| Formula | Symmetry | System | Method | Remark | Result | experimental value |
|---|---|---|---|---|---|---|
| NiPdPt4Ge3 | Pm | - | SevenNet-l3i5 (machine-learned potential) | - | E_form -0.40 eV/atom | - |
| monoclinic IrCoGeSi(001) | P2_1 | thickness t = 4.7 Å | PBEsol | - | vacuum work function 4.73 eV | - |
| tetragonal Mg3SeTe2 | I-4m2 | neutral V_{Mg} defect (next to 2 Se and 2 Te), simulation box of 30 atoms | HSE06@PBE | - | theoretical ε(lowest unoccupied) − ε(highest occupied) 1.763 eV | - |
| beta-gallium sesquioxide(001) | - | thickness t = 11.3 Å | LDA | - | electron affinity (EA) 6.02 eV | Ga2O3 (C2/m): electron affinity 4 eV (approximate) |
| orthorhombic germanium(II) sulfide | - | ultrathin sheet, 2 monolayers | rev-vdW-DF2 | - | cleavage energy Ecl 0.51 J/m^2 | - |
| trigonal TiMoS3Se | P3m1 | neutral V_{Ti} defect, simulation box of 24 atoms | LDA | doubtful | density of states within about 0.4 eV of the Fermi energy 0.152 states/eV per atom | - |
| tetragonal CrB | I41/amd | (110) surface, 6.1 Å film | PBEsol | - | density of states within about 0.4 eV of the Fermi energy 0.691 states/eV per atom | - |
| hydrophilite (calcium dichloride) | - | (010) facet, thickness t = 13.0 Å | r²SCAN | - | ionization energy 8.14 eV | - |